Calculated properties

compound & system & functional & remark & initial-state O 1s binding energy relative to the average for oxygen in the defect-free film [eV] & O 1s binding energy shift in the initial-state approximation, relative to the same atom without the defect [eV] \\
\hline
amorphous InGaZnO4 of low density (5.53 g/cm³) & O atom (bonded to 3 In and 1 Zn; 3.53 Å from the defect) at an O vacancy (charge 0; the missing O was bonded to 1 Ga and 2 Zn; nearest metals Ga at 1.4 Å, Zn at 1.8 Å, Ga at 2.9 Å, Zn at 3.1 Å and Ga at 3.8 Å) & r²SCAN & not checked against measurements; a learned potential made the glass; with the core hole its sign may differ & -0.12 & -0.03 \\